First-principles data

At the r²SCAN+U+rVV10 level, KHg2MnBr8 in P-1 shows an electron effective mass at 9° from [110] of 0.92 m₀, an electron effective mass in a direction tilted 8 degrees from the perpendicular to the ab plane of 3.1 m₀ and an electron effective mass at 4° from [1$\bar{1}$0] of 4.6 m₀.
At the DFT (r2SCAN) level, Ca$_2$Pd$_2$Au$_5$In in P4/mbm shows a formation enthalpy of -0.6 eV per atom.
At the r²SCAN+U level, PbCrO3 in Pm-3m shows a ħω_p (intraband, unscreened) of 2.65 eV, a lowest plasmon excitation energy of 1.39 eV, a spectral width of the transmission window above the plasmon of 0.00 eV, an opaque-surface solar absorptance α$_{sol}$ of 69 %, a fraction of daylight transmitted by a 10-nm-thick film of 82 % and a mean imaginary part of the interband dielectric function from 800 to 2500 nm of 9.4.
At the hybrid DFT (HSE06) level, Sr$_2$SnF$_8$ in C2/m shows a calculated band gap E$_g$ of 6.8 eV.